{"formula": "Cd2SSe", "sg": "R3m", "xc": "PW91", "volume [Å³ per atom]": 28}
{"formula": "orthorhombic Na₂KCl₃", "sg": "Immm", "case": "uniaxial [100] strain of +3%", "xc": "GGA-PBEsol", "energy relative to the unstrained cell [meV/atom]": 1.562, "uniaxial stress, positive in tension [GPa]": 0.851}